First-principles data

(211) cubic NbRaO₃ surface (space group #221) / r2SCAN+rVV10 / work function: 2.38 eV
(001) monoclinic TaHfSe₄ surface (space group #11) / r2SCAN+rVV10 / work function: 5.19 eV